DFT-PBEsol predicts that AgAsCl6Cs (C2) (under uniaxial strain of +0.5% in the [001] direction) has an energy relative to the unstrained cell of 0.040 meV/atom and a uniaxial stress, positive in tension of 0.042 GPa.
DFT (LDA) gives BiBr3Cl3Li2Rb (P1) (biaxially strained by +0.5% in the (100) plane) an energy relative to the unstrained cell of 0.146 meV/atom and a mean in-plane stress, positive in tension of 0.153 GPa.